Calculated properties

KRb2P [Fm-3m] by PBEsol (remark: doubtful) → ⟨ε_∞⟩ 6.790, static refractive index n(0) averaged over directions 2.606
Mo2Ti3Ge3C8 [P3m1] by r2SCAN → atomic volume 12.7 Å3/atom